Compound  Symmetry  Theory  ΔE(VB1–VB2) [eV]
Ga₂SrAs₂O₇  R32  r2SCAN  0.02
AgK₄Rb₃F₈  C2/m  r2SCAN  0.25
Sr3AcRhO6  R-3c  r2SCAN  0.03
SmPrCs₂S₄  P2/m  r²SCAN+rVV10  0.00